According to PBEsol, Cs4MgCdPb2 in C2/m has a compression modulus of 11 GPa.